Simulation summary

| formula | space group | system | functional | remark | surface energy σ [J/m^2] |
|---|---|---|---|---|---|
| In₃Pt₂Ca₃(101̄0) slab | P6̄2m, #189 | 6.4 Å thick | HSE | doubtful: it includes the strain energy of another functional's geometry | 0.86 |